First-principles data

Task: estimate the r²SCAN result for YPt2Ge (Pnma, No. 62).
Answer: lowest Grüneisen coefficient of Brillouin-zone-centre vibrations with frequencies exceeding 50 cm⁻¹ 1.45, Grüneisen parameter γ of the highest Γ-point mode 1.81, pressure derivative of the highest zone-centre vibrational frequency 3.08 cm⁻¹ per GPa, ω_max(Γ) without LO-TO splitting 243 cm^-1, pressure-induced shift rate of the highest-frequency Raman peak 3.08 cm⁻¹ per GPa and bulk modulus B under hydrostatic conditions 142 GPa